Computed values

| Crystal | Case | Theory | Remark | Result |
|---|---|---|---|---|
| Ge(111) surface with H termination | reaction CH3(g) + H* → CH4(g) (abstraction by a radical) at a surface Ge atom, 1.25 nm² surface cell | HSE06-D3(BJ)//r2SCAN+rVV10 | not checked against measurements; its electronic state is in doubt | reaction energy (from the separated reactants to the adsorbed products, before desorption) -1.74 eV; desorption energy of the gaseous product 0.13 eV |
| amorphous C₉₆H₅₄ (a-C:H, [H] = 36 at.%) | reaction C=C + HCl → C(Cl)-CH of one molecule with one C=C bond, typical site: r(C=C) = 1.36 Å, attacked C bonded to 3 C, other C bonded to 3 C at 117° and 117° from the double bond | rev-vdW-DF2 on r2SCAN+rVV10 geometries | the same calculation in r2SCAN+rVV10 missed its lab check on reaction energies; the glass is a bond-switching model | reaction energy (from the free gas and the empty glass, negative if favourable) 1.21 eV |
| bare (0001) surface of α-Al₂O₃ | reaction SiH3* → SiH2* + H* (further dissociation; following SiH3(NiPr2) → SiH3* + NiPr2*; the grafted Si is bonded to one O of the surface), 1.37 nm² surface cell | RPBE//r2SCAN+rVV10 | not checked against measurements | reaction energy -0.34 eV; reaction energy (to the product, at the best site found) -0.61 eV |
| reaction NiH(tmeda)Cl* → Ni(tmeda)Cl* + H* on Al-terminated NiAl(100) | tmeda: tetramethylethylenediamine | r2SCAN+rVV10//rev-vdW-DF2 | this method puts whole depositions too far uphill | reaction energy (each species adsorbed separately) 0.21 eV |
| (2×1)-reconstructed Si(100) carrying one Cl on every dimer atom | etch step (*Si)SiCl3 + *Si-Cl → *Si-*Si + SiCl4(g), where the two that stay were already bonded before the step (SiCl4 leaving, with a neighbour's Cl; once the site has reacted with 2 Cl2; Ge in place of one of the site's Si neighbours), 1.18 nm² surface cell | r2SCAN+rVV10 | this method missed its lab check on desorption; a ligand bridges two atoms, which the equation doesn't show; includes the strain of a crowded layer; other bonds change too | reaction energy (to the separated products) -0.83 eV |
| reaction Hf(CH3)Cp2* → HfCp2* + CH3* on Hf/N-terminated HfN(100) | - | r2SCAN+rVV10//rev-vdW-DF2 | this method puts whole depositions too far uphill | reaction energy (each species adsorbed separately) -0.29 eV |
| dissociation of adsorbed HCl into Cl* and H* on Rh(211) at a Cl precoverage of 5.6 nm⁻² | surface cell area 1.07 nm² | optB88-vdW//rev-vdW-DF2 | not checked against measurements | reaction energy (each species adsorbed separately) -0.45 eV |
| reaction Ru(C2H5)Cp(CO)2* + O* → Ru(C2H5)Cp(CO)* + CO2* on Ru(10-11) | - | rev-vdW-DF2 | this method puts whole depositions too far uphill; a bond is so stretched that an adsorbate may be little more than its pieces | reaction energy (each species adsorbed separately) 0.07 eV |